## amorphous oxide of Ga and Zn in the atomic ratio 1:2, H atom (neighbours Ga at 1.69 Å (which has 3 O), Zn at 1.71 Å (3 O); nearest O at 2.73 and 2.81 Å) at an O vacancy holding one H (charge 0; as H on metal; the missing O was bonded to 2 Ga and 1 Zn; nearest metals Zn at 1.6 Å, Ga at 1.8 Å, Zn at 3.0 Å, Ga at 3.0 Å and Zn at 3.4 Å)
HSE06 on r2SCAN geometries results
remark: not checked against measurements; a learned potential made the glass; this form is never the stable one in HSE06
¹H Fermi contact hyperfine coupling: 1.7 MHz
¹H A-tensor principal value (smallest by absolute value): 0.8 MHz
second-strongest principal hyperfine coupling to the hydrogen-1 nucleus: 1.2 MHz
principal ¹H hyperfine coupling constant of greatest magnitude: 3.1 MHz

## vacancy-compensated Be-doped wurtzite Al<sub>0.75</sub>Sc<sub>0.25</sub>N (Be on 12.5% of cation sites, vacancies on 4.17% of N sites), 0 GPa, Al<sub>30</sub>Sc<sub>12</sub>Be<sub>6</sub>N<sub>46</sub> quasirandom supercell, single configuration
HSE06 hybrid DFT results
remark: the same calculation in r2SCAN+rVV10 missed its lab check; functionals disagree widely
electromechanical coupling coefficient k_t²: 0.2 %

## gas-phase dissociative ionization e⁻ + GeHMe → GeH⁺ + CH3 + 2 e⁻
r2SCAN-D4//ωB97X-D3(BJ) results
remark: not checked against measurements
thermochemical threshold E<sub>th</sub>(0 K): 10.50 eV

## cubic aluminum antimonide [F-43m, No. 216], sodium at an interstitial site, atoms exchanged with reservoirs of the pure elements
HSE06 hybrid DFT results
remark: a lower state may be missing; not checked against measurements
formation energy (E<sub>F</sub> = E<sub>g</sub>/2): 0.44 eV
equilibrium charge state for a mid-gap Fermi level: 1 e
energy of formation for net charge +1 with the electron chemical potential at the VBM: -0.44 eV

## low-density a-InGaZnO<sub>4</sub> (ρ = 5.53 g/cm³), O atom (bonded to 2 In and 1 Ga at 1.88 to 2.09 Å), quenched sample no. 6, free of defects
r2SCAN meta-GGA results
remark: such values missed their lab check; a learned potential made the glass
¹⁷O NMR quadrupolar coupling parameter C_Q: 5.11 MHz
η (EFG): 0.52

## YAG (YAG), silicon-on-oxygen substitution
r2SCAN meta-GGA results
shortest Si–O separation, defect charge +6: 1.64 Å
Δr(Si) from the lattice site, q = +6: 2.40 Å
shortest Si–O separation, defect charge +4: 1.69 Å
Δr(Si) from the lattice site, q = +4: 1.58 Å
shortest Si–O separation, defect charge +2: 1.71 Å
Δr(Si) from the lattice site, q = +2: 1.33 Å

## chlorine-passivated Si(100)-2×1 surface with one chlorine atom on each dimer atom, etch step (*Si)2(*SiCl)Si• + SF6(g) → (*Si)2(*SiCl)SiF + SF5(g) (the dangling bond taking F from SF6), A<sub>cell</sub> = 1.18 nm²
r2SCAN+rVV10 results
change in outward dipole moment per cell from the initial surface to the transition state: 0.01 e Å
Hirshfeld atomic charge q(Si) of the reacting atom at the TS: 0.08 e
Hirshfeld atomic charge q(S) of the reacting atom at the TS: 0.61 e
Hirshfeld atomic charge q(F) of the reacting atom at the TS: -0.15 e
change in perpendicular dipole moment per cell from the starting surface to the end of the step (positive towards the vacuum, any evolved gas removed): -0.07 e Å

## substitutional W on one Si site 1.9 Å below the Si-terminated PtSi(011) surface, crystal axes b, a, c in order of increasing length
RPBE on rescaled rev-vdW-DF2 geometries results
remark: the same calculation in rev-vdW-DF2 missed its lab check on pure metals
reaction energy ΔE for host + W(s) → W-substituted host + Si(s): 2.91 eV
E<sub>seg</sub> (vs. equivalent site 5.1 Å deep, negative when this site is preferred): -0.56 eV

## wurtzite zinc oxide [P6<sub>3</sub>mc, No. 186], fluorine-on-oxygen substitution next to a tin-on-zinc substitution, net charge +1 e
r2SCAN meta-GGA results
average Bader charge of 3 Zn atoms 2.3 Å from the defect center: 1.27 e
average Bader charge of 4 O atoms 3.1 Å from the defect center: -1.28 e
atoms-in-molecules (AIM) charge of one zinc atom 3.2 Å from the defect's center: 1.27 e
average Bader charge of 2 O atoms 3.4 Å from the defect center: -1.27 e
average Bader charge of 2 O atoms 3.6 Å from the defect center: -1.26 e
average Bader charge of 3 Zn atoms 4.0 Å from the defect center: 1.29 e

## methylated silica glass (SiCOH) with three Si atoms per methyl group (simulation cell Si<sub>30</sub>C<sub>10</sub>O<sub>55</sub>H<sub>30</sub>), reaction Si-O + HCl → Si-Cl + H-O of one molecule with one Si-O bond, for one 1.62 Å Si–O bond chosen for its low-energy transition state, attacked Si coordinated by 4 O, leaving O by 2 Si, Si–O–Si angle 122°
PBE0-D3(BJ) on r2SCAN+rVV10 geometries results
remark: the glass is a bond-switching model
computed band gap E<sub>g</sub> at Γ of the pristine host (no molecule present): 8.08 eV
computed reactant-state energy gap of the cell at the Gamma point (molecule alongside): 8.08 eV
computed Γ-point band gap of the cell at the transition state: 7.32 eV
computed HOMO–LUMO gap of the product cell at Γ: 7.98 eV

## CaZnSn [P63/mmc], r2SCAN structure
r2SCAN + Boltzmann transport with a constant relaxation time results
remark: this method missed its lab check on Hall coefficients for a constant mean free path; the mean Hall coefficient's sign depends on the scattering that is assumed; so anisotropic that a polycrystal's value can lie far from the mean
initial slope dρ_H/dB of the ordinary Hall resistivity for B ∥ a at 295 K (negative if electron-like): 81.6 ×10⁻¹⁰ m³/C
ordinary part of the weak-field Hall coefficient at 295 K for H//c (R<sub>H</sub> < 0 if electron-like): 129 ×10⁻¹⁰ m³/C
ordinary Hall coefficient R<sub>0</sub> in the weak-field limit at 295 K, averaged over directions (negative for electron-like carriers): 97.3 ×10⁻¹⁰ m³/C

## cyclo[C(CHCH3)CCHCHCH] adsorbed on Ru(10-15)
rev-vdW-DF2 results
net atoms-in-molecules (AIM) charge of the adsorbate: -0.84 e
adsorbate-induced work function change, one adsorbate per 1.35 nm²: -0.46 eV
top harmonic vibrational frequency of the adsorbed species: 3075 1/cm